- hydroxylated monoclinic ZrO2(-111), with 4.5 bridging OH per nm², MoO2Cl2 adsorbed on a full inhibitor layer of trimethoxy(propyl)silane (bound by Si(nPr)(OMe)3 + H* → SiC5H13O2* + CH4O; 2.3 per nm²), less one molecule per cell,, 1.33 nm² cell: r2SCAN+rVV10 shortest adsorbate–surface Cl–Zr distance (Cl of the adsorbate, Zr of the surface) 2.71 Å, shortest adsorbate–surface O–Zr distance (O of the adsorbate, Zr of the surface) 2.24 Å, shortest adsorbate–surface Mo–O distance (Mo of the adsorbate, O of the surface) 2.04 Å, precursor Mo height above the top non-hydrogen atom of the undisturbed layer -3.4 Å, q_Bader of the adsorbed molecule -0.26 e